First-principles data

| compound | space group | theory | result |
|---|---|---|---|
| lithium vanadium chloride Li₂VCl₄ | Imma | r²SCAN+U+rVV10 | spin polarisation of a current along its best direction 0.0 %; largest altermagnetic splitting 0.00 eV; mean altermagnetic splitting 0.000 eV; lead of the best altermagnetic order over the best other -0.4 meV per magnetic atom |
| intermetallic LaPd₂In | Fm-3m | r²SCAN | energy of formation -0.7 eV per atom |
| Zn₃Al₂Sb₂Te₃ | Imm2 | r²SCAN with spin-orbit coupling | Rashba coefficient of the conduction edge in r2SCAN 0.04 eV Å; valley splitting of the valence edge in r2SCAN 0.000 meV |
| calcium hydroxide bromide (Ca(OH)Br) | P6₃mc | r²SCAN+D3 | energy of formation -2.2 eV per atom |
| ordered SmMg₁.₅Hg₀.₅ | R-3m | GGA-PBEsol | energy to lift an f electron into the empty bands, in the Hubbard-I limit 5.4 eV |
| molybdenum technetium boride Mo₂TcB₂ | P4/mbm | r²SCAN | net moment 0.0 μB per atom |
| EuPd2Cd2 | I4/mmm | r²SCAN | volume 22 Å³ per atom |
| cesium indium antimonide CsInSb₂ | C2/m | r²SCAN+rVV10 | net moment 0.0 μB per atom |
| yttrium palladium boride YPd₂B₂ | C2/c | r²SCAN | density 7.53 g/cm³; cohesive energy 5.51 eV/atom; states at Fermi level 0.38 per eV per atom |
| Li2NiIO6 | P1 | r²SCAN+U | volume 10 Å³ per atom |
| gold aluminum sulfide AuAlS₂ | R-3m | HSE | calculated band gap 2.4 eV |
| actinium tantalum oxide AcTaO₄ | I4₁/a | DD-RSH-CAM with spin-orbit coupling | calculated band gap 7.9 eV |
| Rb₄FeSbCl₁₂ | P4/mmm | r²SCAN+U+rVV10 | net moment 0.0 μB per atom |
| sodium tungsten chloride Na₃WCl₆ | P2₁/c | r²SCAN+rVV10 | net moment 0.0 μB per atom |
| intermetallic Ba₃Hg₂Cd₆Zn₄ | I4/mmm | r²SCAN | density 7.43 g/cm³; energy above competing phases 41 meV/atom; cohesive energy 1.59 eV/atom; states at Fermi level 0.65 per eV per atom |
| lithium manganese iron chloride LiMnFeCl₆ | Pnn2 | r²SCAN+U | volume 21 Å³ per atom |